compound	space group	system	measured	method	remark	result
Ca4IrCu(001) slab	C2/c	5.3 Å film	-	HISS	-	E_vac − EF 2.6 eV
Nb2V2CN3	P3m1	-	-	HISS+SOC	-	DOS near EF (about ±0.4 eV) 0.256 states/eV per atom
Ti6InBi	Pm-3	neutral He interstitial, 32-atom cell	-	DFT (r2SCAN)	-	DOS near EF (about ±0.4 eV) 1.357 states/eV per atom
Hf2ZrTi3N6	Cm	-	-	DFT (PBEsol)	-	formation enthalpy -1.9 eV/atom
Mg3Cd2HgTe6	Cm	neutral Hg-on-Te antisite defect (site 5 of 6), 36-atom cell	-	DFT (r2SCAN)	-	mean outward displacement of first-shell atoms from the defect site 0.136 Å; maximum displacement of a host atom from its unrelaxed position 1.757 Å
Sc4Co	I4/m	-	-	GAM	-	formation enthalpy 0.0 eV/atom
Ca2Pt2GaSn3	Cm	-	-	vdW-DF3-opt1	-	DOS near EF (about ±0.4 eV) 0.353 states/eV per atom
NiAgCu4Al2	R3m	-	-	EAM (force field)	-	C11 166.4 GPa; C12 92.61 GPa; C13 71.32 GPa; C33 180.6 GPa; C44 15.40 GPa
Ga2Al5P7	R3m	Se replacing P (site 5 of 7), 1 in 21	-	DFT (r2SCAN)	-	lattice constant a 3.875 Å; lattice constant c 66.38 Å; ⟨d⟩ from the doped site to its 4 NNs 2.522 Å; ΔV/V (per-atom volumes) 0.296 %
CaLaCo4	F-43m	neutral Ca-on-Co antisite, 24-atom cell	-	hybrid DFT (HSE06)	doubtful: the cells may be in different spin or electronic states, so their differences needn't come from the stated change	DOS near EF (about ±0.4 eV) 0.438 states/eV per atom; degree of spin polarisation around EF -13.35 %; M_tot per cell 17.97 μB; highest spin moment of any atom 1.789 μB
Y8GeAs4S3	R-3m	neutral As-on-S antisite defect, 32-atom cell	-	DFT (PBEsol)	-	DOS near EF (about ±0.4 eV) 0.215 states/eV per atom
β-Ni2P2O7(110) slab	-	14.9 Å film	-	DFT (PBEsol)	not the ground state	IP 6.4 eV
CoCu(11-20) slab	R-3m	5.0 Å film	-	DFT (r2SCAN)	-	surface energy γ 2.2 J/m2
YGeBi	Cmcm	neutral Y-on-Bi antisite defect, 30-atom cell, from the pure elements	-	TM	doubtful: it includes the strain energy of another functional's geometry	E_form 0.0 eV
Au3In3Sn2	Pmm2	-	-	DFT (PBEsol)	-	DOS near EF (about ±0.2 eV) 0.410 states/eV per atom
Ca3Ni2Ga3(010) slab	C2/m	10.2 Å film	-	DFT (r2SCAN)	-	⟨dNN⟩ 2.599 Å; separation of the film's two opposite outermost atomic planes 8.193 Å; shortest nearest-neighbor distance 2.316 Å
CoAg2Al2	R3m	-	-	DFT (PBEsol)	-	cell volume per atom 15 A^3/atom
MgCu4Sn	F-43m	Sb replacing Sn, 1 in 4	-	PET-OMat-S (machine-learned potential)	-	substitution energy 0.3 eV
Y2Pd2Ga(100) slab	P4/mbm	11.2 Å film	-	DFT (r2SCAN)	-	E_vac − EF 3.2 eV
Ta3W4Mo	P4/mmm	Nb substituting for Ta (site 2 of 2), 1 in 12	-	PET-MAD-S 1.6 (machine-learned potential)	-	substitution energy 0.2 eV
rutile TiO2	P42/mnm	-	band gap = 3.03 eV (rutile, direct forbidden)	DD-RSH-CAM	-	calculated E_gap 4.0 eV
ZrF4	I4_1/amd	Sb replacing Zr, 1 in 8	-	DD-RSH-CAM	-	calculated maximum bandgap in the neighbourhood of the Fermi energy 4.460 eV; calculated energy gap between occupied and unoccupied states 3.972 eV; M_tot per cell 1 μB; highest spin moment of any atom 0.290 μB
V8Mo4Cr(100) slab	C2/m	8.5 Å film	-	DFT (PBEsol)	-	surface energy γ 3.3 J/m2
Ba6PtS5	C2/m	(010) surface, 20.1 Å film	-	DFT (r2SCAN)	-	IP 4.1 eV
Co2AgZn9	P4/mmm	neutral Co-on-Zn antisite defect (site 1 of 4), 48-atom cell	-	r2SCAN+rVV10	-	DOS near EF (about ±0.4 eV) 0.349 states/eV per atom; degree of spin polarisation around EF -34.01 %; M_tot per cell 13.95 μB; highest spin moment of any atom 1.803 μB
Ca6ZnAl	C2/m	neutral Ca vacancy (13-fold site), 32-atom cell, from the pure elements	-	DFT-LDA	doubtful: it includes the strain energy of another functional's geometry	E_form 1.9 eV
Ti12Cu3Ni	I4/mmm	-	-	PET-OMat-S (machine-learned potential)	-	polycrystalline transverse sound velocity 2.999 km s⁻¹; elastic Debye temperature θD 399.3 K
KMnCl3	P-1	Fe replacing Mn, 1 in 6	-	DFT (r2SCAN)	-	lattice constant a 5.915 Å; lattice constant b 7.517 Å; lattice constant c 8.080 Å; ⟨d⟩ from the doped site to its 4 NNs 2.315 Å; ΔV/V (per-atom volumes) -1.085 %
ScHfTe4	P2/m	-	-	r2SCAN+SOC	-	DOS near EF (about ±0.4 eV) 0.374 states/eV per atom
In2TeSe	R-3m	-	-	DFT (PBEsol)	-	formation enthalpy -0.4 eV/atom
Ga12Te5SeS4	P2/m	-	-	DFT (PBEsol)	-	average nearest-neighbor distance around Se (CN = 6) 2.763 Å; average nearest-neighbor distance around Te (CN = 6) 2.860 Å
2H-ScCuO2	P63/mmc	P substituting for O, 1 in 16	-	DFT (PBEsol)	-	M_tot per cell 1 μB; highest spin moment of any atom 0.208 μB